Simulation summary

crystal  system  method  remark  result
amorphous In-Ga-Zn oxide (In:Ga:Zn = 5:1:3)  O atom (bonded to 3 In; to 3 In and 1 Ga without the defect; 3.56 Å from the defect) at interstitial H (charge -1; as a hydroxyl; nearest metals In at 2.3 Å, Zn at 2.5 Å, In at 2.5 Å, In at 2.7 Å and Zn at 3.0 Å)  r2SCAN  such values missed their lab check; a learned potential made the glass; metals trap two of the electrons, and in HSE06 such forms are almost never as stable as charge +1; includes a lasting rearrangement of the glass  quadrupole coupling C_Q of ¹⁷O 4.22 MHz; field-gradient asymmetry η 0.29
amorphous indium gallium zinc oxide with an atomic ratio of In:Ga:Zn = 1:3:6  O atom (bonded to 2 In and 2 Zn; 2.85 Å from the defect) at an O vacancy (charge +2; the missing O was bonded to 1 In and 3 Zn; nearest metals Zn at 2.2 Å, Zn at 2.2 Å, Zn at 2.3 Å, In at 2.4 Å and Zn at 3.0 Å)  LAK on r²SCAN geometries  such values missed their lab check; a learned potential made the glass; includes a lasting rearrangement of the glass  quadrupole coupling C_Q of ¹⁷O -2.34 MHz
amorphous Ga-Zn oxide (Ga:Zn = 1:2)  O atom (bonded to 1 Ga and 3 Zn; 2.68 Å from the defect) at an O vacancy holding one H (charge +1; as H on metal; the missing O was bonded to 4 Zn; nearest metals Zn at 1.7 Å, Zn at 2.0 Å, Zn at 2.2 Å, Zn at 2.7 Å and Zn at 3.2 Å)  HSE06 on r²SCAN geometries  such values missed their lab check; a learned potential made the glass  quadrupole coupling C_Q of ¹⁷O 2.12 MHz
low-density a-InGaZnO4 (ρ = 5.24 g/cm³)  O atom (bonded to 1 In, 1 Ga and 1 Zn; 3.09 Å from the defect) at an O vacancy with one H 2.4 Å away (charge -1; as H on metal; the missing O was bonded to 1 Ga and 2 Zn; the metals nearest to the vacant site are Zn at 1.5 Å, Ga at 1.6 Å, Zn at 1.6 Å, Zn at 3.5 Å and Ga at 3.6 Å)  r2SCAN  such values missed their lab check; a learned potential made the glass; metals trap two of the electrons, and in HSE06 such forms are almost never as stable as charge +1  quadrupole coupling C_Q of ¹⁷O 5.03 MHz; field-gradient asymmetry η 0.22
amorphous In2O3 (a-In2O3)  O atom (bonded to 3 In; 1.78 Å from the defect) at interstitial H (charge +1; as a hydroxyl; nearest metals In at 2.4 Å, In at 2.7 Å, In at 2.8 Å, In at 2.9 Å and In at 3.7 Å)  r2SCAN  such values missed their lab check; a learned potential made the glass; the sign means little, as η is near 1  quadrupole coupling C_Q of ¹⁷O 3.38 MHz; field-gradient asymmetry η 0.96
amorphous In-Ga-Zn oxide (In:Ga:Zn = 3:2:1)  O atom (bonded to 1 Ga and 3 Zn at 1.85 to 2.17 Å), defect-free, quenched sample 6  r²SCAN with semicore states  such values missed their lab check; a learned potential made the glass  quadrupole coupling C_Q of ¹⁷O 3.70 MHz
amorphous Ga-Zn oxide (Ga:Zn = 5:1)  O atom (bonded to 2 Ga and 1 Zn; 2.87 Å from the defect) at an O vacancy holding one H (charge -1; as H on metal; the missing O was bonded to 3 Ga; nearest metals Ga at 1.8 Å, Ga at 1.8 Å, Ga at 1.9 Å, Zn at 3.6 Å and Ga at 3.6 Å)  LAK on r²SCAN geometries  such values missed their lab check; a learned potential made the glass; metals trap two of the electrons  quadrupole coupling C_Q of ¹⁷O 4.88 MHz
amorphous indium-gallium oxide (1:2 In:Ga)  O atom (bonded to 2 In and 1 Ga; to 3 In and 1 Ga without the defect; 2.79 Å from the defect) at an O vacancy (charge +2; the missing O was bonded to 2 In and 1 Ga; nearest metals In at 2.1 Å, Ga at 2.2 Å, In at 2.5 Å, In at 2.9 Å and In at 3.1 Å)  r2SCAN  such values missed their lab check; a learned potential made the glass; includes a lasting rearrangement of the glass  quadrupole coupling C_Q of ¹⁷O 3.86 MHz; field-gradient asymmetry η 0.07